First-principles data

SCAN run on rock-salt NaBr (space group Fm-3m) finished: harmonic average of the effective mass of holes over crystal directions = 1.040 m_0
optB86b-vdW run on rock-salt strontium sulfide (space group No. 225), +0.5% uniaxial strain along [001] finished: harmonic average of the effective mass of holes over crystal directions = 0.522 m_0, strain energy = 0.215 meV per atom, uniaxial tensile stress (negative in compression) = 0.585 GPa